Computed values

| crystal | system | functional | remark | result |
|---|---|---|---|---|
| unsupported 3-cation-layer (111) slab cleaved from ferroelectric o-HfO2 (Pca21) | c as polar axis, positive polar surface functionalized with OH⁻ and negative one with H⁺, areal density 1 per 45 Å² each | r²SCAN on r²SCAN+rVV10 geometries | not checked against measurements | specific surface energy (mean of both faces, relative to the crystal and free H2O at 0 K) 1.1 J/m²; excess energy over the bulk monoclinic (P21/c) polymorph and free H2O molecules at 0 K 559.5 meV per cation; E(parent bulk) − E(monoclinic P21/c bulk) 61.7 meV per cation; E_ads per charge pair put on the faces of the bare film by taking up H2O (negative if favourable) -2.029 eV |
| a free-standing (112) film of 8 cation layers cut from tetragonal (P42/nmc) ZrO2 | indexed on a 3.6 × 3.6 × 5.2 Å cell, with 2 H2O taken up on each face per 37 Å² cell | r²SCAN on r²SCAN+rVV10 geometries | the same calculation in r2SCAN+rVV10 missed its lab check; it may have no barrier to the lower form; only metastable | specific surface energy (mean of both faces, relative to the crystal and free H2O at 0 K) 0.1 J/m²; E_ads per H2O on the clean slab (negative if exothermic) -1.868 eV |
| slab model of the monoclinic Hf0.5Zr0.5O2 (-111) surface (P21/c, free-standing, 5 cation layers) | ordered in alternate Hf and Zr planes, surface peroxide formed by adding 4 O per face to a 44 Å² cell | one-shot HSE06 on r²SCAN+rVV10 orbitals and geometries | not checked against measurements | specific surface energy (mean of both faces, relative to the crystal and free O2 at 0 K) 2.3 J/m²; excess energy over the bulk monoclinic (P21/c) polymorph and free O2 molecules at 0 K 624.7 meV per cation; surface peroxide formation energy E_f per extra O atom (bare slab reference, O2 reservoir, negative if favorable) 0.819 eV; ionisation energy minus that of the adsorbate-free film (taken from the bulk valence band edge, mean of both sides) 1.66 eV |